DFT results

When pyridine adsorbed on hydroxylated monoclinic ZrO2(-111), with 2.3 terminal OH, 2.3 bridging OH and 2.3 H2O per nm² (undissociated, 0.75 molecules/nm²) is calculated with r2SCAN+rVV10, the deformation energy of the substrate is 0.30 eV, the adsorbate strain energy (distortion/interaction analysis) is 0.02 eV, the ΔE_int of the deformed adsorbate and slab is -1.66 eV and the adsorption energy contribution from nonlocal vdW correlation is -0.36 eV. We ran r2SCAN+rVV10 on Ru(EtCp)2 adsorbed on bare hexagonal La2O3(0001) (undissociated, 0.83 molecules/nm²) and found that its deformation energy of the substrate is 0.02 eV, its adsorbate strain energy (distortion/interaction analysis) is 0.05 eV, its ΔE_int of the deformed adsorbate and slab is -1.01 eV and its adsorption energy contribution from nonlocal vdW correlation is -0.70 eV. When CF4 on hydroxylated wurtzite-phase ZnO(0001) carrying 5.6 μ-OH groups per nm² (undissociated, 0.92 molecules/nm²) is calculated with r2SCAN+rVV10 (remark: the slab has an unscreened polarization field), the deformation energy of the substrate is 0.01 eV, the adsorbate strain energy (distortion/interaction analysis) is 0.00 eV, the ΔE_int of the deformed adsorbate and slab is -0.33 eV, the adsorption energy contribution from nonlocal vdW correlation is -0.21 eV, the ΔZPE of adsorption is 0.01 eV and the highest harmonic wavenumber of the adsorbate is 1231 1/cm. When WCl5 adsorbed on H-terminated Ge(100)-(2×1) with one H per dimer atom (undissociated, 0.78 molecules/nm²) is calculated with r2SCAN+rVV10, the deformation energy of the substrate is 0.17 eV, the adsorbate strain energy (distortion/interaction analysis) is 0.33 eV, the ΔE_int of the deformed adsorbate and slab is -1.40 eV, the adsorption energy contribution from nonlocal vdW correlation is -0.49 eV, the ΔZPE of adsorption is 0.02 eV and the highest harmonic wavenumber of the adsorbate is 386 1/cm. When SiH2I2 on a Si(100)-(2×1) slab whose dimers each hold one NH2 and one H, with all NH2 on the same side of the row (undissociated, 0.85 molecules/nm²) is calculated with r2SCAN+rVV10 (remark: at best metastable, as a reacted form is lower in r2SCAN+rVV10), the deformation energy of the substrate is 0.26 eV, the adsorbate strain energy (distortion/interaction analysis) is 0.80 eV, the ΔE_int of the deformed adsorbate and slab is -1.63 eV, the adsorption energy contribution from nonlocal vdW correlation is -0.33 eV, the ΔZPE of adsorption is 0.03 eV and the highest harmonic wavenumber of the adsorbate is 2241 1/cm. When GaEt3 adsorbed on chlorinated rutile TiO2(110), with 2.6 terminal Cl and 2.6 bridging Cl per nm² (undissociated, 0.87 molecules/nm²) is calculated with r2SCAN+rVV10 (remark: at best metastable, as a reacted form is lower in r2SCAN+rVV10), the deformation energy of the substrate is 0.36 eV, the adsorbate strain energy (distortion/interaction analysis) is 0.44 eV, the ΔE_int of the deformed adsorbate and slab is -2.07 eV and the adsorption energy contribution from nonlocal vdW correlation is -0.68 eV. We ran r2SCAN+rVV10 on SiH3(NMe2) adsorbed on AlN(10-10), with one NH2 on each top Al and one H on each top N (undissociated, 1.08 molecules/nm²) and found that its deformation energy of the substrate is 0.03 eV, its adsorbate strain energy (distortion/interaction analysis) is 0.03 eV, its ΔE_int of the deformed adsorbate and slab is -0.51 eV and its adsorption energy contribution from nonlocal vdW correlation is -0.28 eV. We ran r2SCAN+rVV10 on NbCl5 adsorbed on bare CoSi2(111), ending in a Si-Co-Si trilayer (coverage 0.91 per nm², intact) (remark: partly dissociated, with a bond stretched by over 18%; at best metastable, as a reacted form is lower in r2SCAN+rVV10) and found that its deformation energy of the substrate is 0.54 eV, its adsorbate strain energy (distortion/interaction analysis) is 5.08 eV, its ΔE_int of the deformed adsorbate and slab is -7.67 eV, its adsorption energy contribution from nonlocal vdW correlation is -0.77 eV, its ΔZPE of adsorption is 0.01 eV and its highest harmonic wavenumber of the adsorbate is 416 1/cm.